Task: estimate the transition-state theory on rev-vdW-DF2//r2SCAN+rVV10 (no better than guessing on published processes) result for the initial uptake of bis(ethylcyclopentadienyl)ruthenium with no inhibitor on bare Ru(0001) versus hydroxylated rutile SnO2(110), with 4.7 terminal OH and 4.7 bridging OH per nm² (under 10 Pa of precursor) (remark: this method missed its lab check on sticking probabilities; first steps on ideal surfaces, not a film's selectivity; this approach missed its lab check on selectivity; uptake on Ru(0001) may be too high).
Answer: log10 of the uptake selectivity for Ru(0001) over SnO2 (ratio of rates) at 150 °C 18.3, log10 of the uptake selectivity for Ru(0001) over SnO2 (ratio of rates) at 250 °C 15.6 and log10 of the uptake selectivity for Ru(0001) over SnO2 (ratio of rates) at 350 °C 13.7